Computed values

Crystal & System & Theory & Net number of unpaired spins (0.25 Å apart) & Net number of unpaired spins (0.3 Å apart) & Net number of unpaired spins (0.35 Å apart) & Net number of unpaired spins (0.4 Å apart) & Net number of unpaired spins (0.45 Å apart) & Net number of unpaired spins (0.5 Å apart) \\
\hline
H–Se pair (neutral atoms, isolated) & for the lowest-energy unrestricted determinant found & scalar-relativistic r2SCAN & 1 & 1 & 1 & 1 & 1 & 1 \\